According to ωB97M-V/SMD//B3LYP-D4, the transition state in the aqueous cleavage of the Hf-O bond of Hf(OH)3-OTi(OH)3 (a cluster model of doped or mixed HfO2) by water (3 further explicit waters, in pure water, hydrolysis; at this point: Hf-O breaks) has a Hf-O Wiberg bond order (bond to the leaving group) of 0.07, an intrinsic atomic orbital charge on the central Hf of 1.80 e and an intrinsic atomic orbital charge on the leaving O of -0.79 e.
At the ωB97M-V/SMD//B3LYP-D4 level, the first intermediate in the aqueous cleavage of the Hf-O bond of HfF3-OSi(OH)3 (a cluster model of a silicate of Hf) by HF2⁻ (3 further explicit waters, etchant at 1 mol/L, a path on which the metal first binds the new group; at this point: with the bond whole and a new group other than water on the metal) shows a Hf-O Wiberg bond order (bond to the leaving group) of 0.68, an intrinsic atomic orbital charge on the central Hf of 1.84 e and an intrinsic atomic orbital charge on the leaving O of -0.98 e.